According to HSE06 on r2SCAN geometries, In-doped 4H-SiC (P6₃mc, 1.0×10²¹ cm⁻³, 2.08% of Si sites substituted) (periodically repeated neutral dopants, h site coordinated by 4 C, r2SCAN lattice constants of the pristine host, site symmetry 3m, no SOC) (remark: not checked against measurements; another form is close in energy, and other methods may prefer it; its carriers are neither clearly free nor bound) has a magnetic moment per dopant atom of 0.84 μB, a local spin moment m_In of 0.05 μB and a magnetic moment on the atoms neighboring In of 0.21 μB. At the LAK on r2SCAN geometries level, Bi-doped 4H-SiC (P6₃mc, 1.0×10²¹ cm⁻³, 2.08% of Si sites substituted) (periodic neutral impurity centers of 3m symmetry, pseudo-cubic site with a first shell of 4 C, pristine r2SCAN lattice vectors, non-SOC calculation) (remark: not checked against measurements; another form is close in energy, and other methods may prefer it) shows a magnetic moment per dopant atom of 0.76 μB, a local spin moment m_Bi of 0.13 μB and a magnetic moment on the atoms neighboring Bi of 0.28 μB. According to TASK on r2SCAN geometries, tantalum-doped β-Ga₂O₃ (C2/m) at a doping level of 9.5×10²⁰ cm⁻³ (2.5% of the gallium sites) (r2SCAN cell dimensions of the dopant-free crystal, periodic neutral dopants on 6-coordinate sites with O ligands, spin-orbit effects excluded) (remark: not checked against measurements) has a magnetic moment per dopant atom of 1.01 μB, a local spin moment m_Ta of 0.78 μB and a magnetic moment on the atoms neighboring Ta of -0.06 μB. At the DFT (r2SCAN) level, SiGe (space group F-43m) doped with N to 1.5×10²¹ cm⁻³ (6.25% substitution of Ge) (ordered alloy host, periodically repeated neutral impurities of 3m point symmetry, r2SCAN lattice of the dopant-free host, spin-orbit coupling not included) (remark: not checked against measurements; another form is close in energy, and other methods may prefer it) shows a magnetic moment per dopant atom of 1 μB, a local spin moment m_N of 0.06 μB and a magnetic moment on the atoms neighboring N of 0.24 μB. At the LAK on r2SCAN+rVV10 geometries level, 2H-phase MoSe₂ (P63/mmc) with 12.5% substitution of Ta for Mo (dopant density 2.0×10²¹ cm⁻³) (bulk layered material, ordered neutral dopants, lattice constants fixed at pristine r2SCAN+rVV10 values, SOC neglected) (remark: not checked against measurements) shows a magnetic moment per dopant atom of 0.37 μB, a local spin moment m_Ta of 0.04 μB and a magnetic moment on the atoms neighboring Ta of 0.01 μB. At the TASK on r2SCAN geometries level, Mo-doped SnO₂ (P42/mnm, 6.25% of Sn sites substituted, 1.7×10²¹ cm⁻³) (neutral dopants in a periodic supercell, undoped r2SCAN lattice parameters, without SOC) (remark: not checked against measurements) shows a magnetic moment per dopant atom of 2 μB, a local spin moment m_Mo of 1.81 μB and a magnetic moment on the atoms neighboring Mo of -0.12 μB. According to HSE06 on r2SCAN geometries, Si3Ge (P-4m2) with N on 12.5% of the Ge sites (1.5×10²¹ cm⁻³) (ordered alloy, periodic array of neutral dopants, at the undoped r2SCAN lattice, site symmetry m, no spin-orbit coupling) (remark: not checked against measurements; another form is close in energy, and other methods may prefer it) has a magnetic moment per dopant atom of 1 μB, a local spin moment m_N of 0.05 μB and a magnetic moment on the atoms neighboring N of 0.23 μB. According to TASK on r2SCAN geometries, P-site-doped InP (F-43m) with 3.1×10²⁰ O atoms per cm³ (1.56% of that sublattice) (periodically repeated neutral impurity, at the pure host's r2SCAN+rVV10 lattice constants, SOC not included) (remark: not checked against measurements; its carriers are neither clearly free nor bound) has a magnetic moment per dopant atom of 0.93 μB, a local spin moment m_O of -0.04 μB and a magnetic moment on the atoms neighboring O of 0.12 μB. According to DFT (r2SCAN), Nb-doped In₂O₃ (Ia-3, 6.25% of In sites substituted, 1.9×10²¹ cm⁻³) (periodic neutral impurity centers of point group 2, first coordination shell of 6 O, pristine r2SCAN lattice vectors, non-SOC calculation) (remark: not checked against measurements; another form is close in energy, and other methods may prefer it) has a magnetic moment per dopant atom of 0.82 μB, a local spin moment m_Nb of 0.61 μB and a magnetic moment on the atoms neighboring Nb of -0.02 μB. At the LAK on r2SCAN+rVV10 geometries level, 2H-stacked MoSe₂ (P63/mmc) in which phosphorus substitutes for 1.56% of the selenium atoms (impurity density 5.0×10²⁰ cm⁻³) (bulk layered material, ordered neutral dopants, lattice constants fixed at pristine r2SCAN+rVV10 values, SOC neglected) (remark: not checked against measurements) shows a magnetic moment per dopant atom of 0.11 μB, a local spin moment m_P of 0.01 μB and a magnetic moment on the atoms neighboring P of 0.04 μB. According to DFT (r2SCAN), Sb-doped 4H-SiC (P6₃mc, 3.0×10²¹ cm⁻³, 6.25% of C sites substituted) (periodically repeated neutral dopants, h site coordinated by 4 Si, r2SCAN lattice constants of the pristine host, site symmetry 3m, no SOC) (remark: not checked against measurements; another form is close in energy, and other methods may prefer it) has a magnetic moment per dopant atom of 0.70 μB, a local spin moment m_Sb of 0.08 μB and a magnetic moment on the atoms neighboring Sb of 0.11 μB. According to TASK on r2SCAN geometries, 3C-SiC:N (F-43m, [N] = 1.8×10²¹ cm⁻³, 3.7% of Si sites) (non-SOC calculation, ordered array of charge-neutral dopants, undoped r2SCAN cell parameters, dopant point group 3m) (remark: not checked against measurements) has a magnetic moment per dopant atom of 1 μB, a local spin moment m_N of 0.26 μB and a magnetic moment on the atoms neighboring N of 0.28 μB. According to HSE06 on r2SCAN geometries, N-doped 4H-SiC (P6₃mc, 1.3×10²¹ cm⁻³, 2.78% of Si sites substituted) (neutral impurity under periodic boundary conditions, cubic-like (k) site surrounded by 4 C, site-symmetry group m (Cs), cell held at the undoped r2SCAN lattice, without spin-orbit coupling) (remark: not checked against measurements; another form is close in energy, and other methods may prefer it) has a magnetic moment per dopant atom of 1 μB, a local spin moment m_N of 0.23 μB and a magnetic moment on the atoms neighboring N of 0.28 μB. According to TASK on r2SCAN+rVV10 geometries, 2H-MoSe₂ (space group P63/mmc) doped with 2.0×10²¹ cm⁻³ vanadium occupying 12.5% of the molybdenum sites (bulk layered material, ordered neutral dopants, lattice constants fixed at pristine r2SCAN+rVV10 values, SOC neglected) (remark: not checked against measurements) has a magnetic moment per dopant atom of 0.70 μB, a local spin moment m_V of 0.76 μB and a magnetic moment on the atoms neighboring V of -0.20 μB. At the DFT (r2SCAN) level, Nb-doped InGaZnO₄ (R3m, 11.1% of Ga sites substituted, 1.4×10²¹ cm⁻³) (crystal with Ga and Zn in separate layers, periodic array of neutral dopants, at the undoped r2SCAN lattice, site symmetry m) (remark: not checked against measurements; another form is close in energy, and other methods may prefer it) shows a magnetic moment per dopant atom of 1.01 μB, an average linear lattice strain if the cell were allowed to relax of 0.551 %, an eigenstrain along the c axis of 0.475 %, a fractional change in lattice spacing normal to c if the supercell were relaxed of 0.589 %, a dopant lattice expansion coefficient β = (Δa/a)/N of 4.04 Å^3 and a calculated band gap change due to dopant-induced lattice strain alone of -0.062 eV. At the LAK on r2SCAN+rVV10 geometries level, 2H-stacked WSe₂ (P63/mmc) in which rhenium substitutes for 4.17% of the tungsten atoms (impurity density 6.7×10²⁰ cm⁻³) (bulk layered crystal, periodic array of neutral dopants, at the undoped r2SCAN+rVV10 lattice, site symmetry mm2, no spin-orbit coupling) (remark: not checked against measurements; another form is close in energy, and other methods may prefer it) shows a magnetic moment per dopant atom of 1 μB, a local spin moment m_Re of 0.58 μB and a magnetic moment on the atoms neighboring Re of 0.06 μB.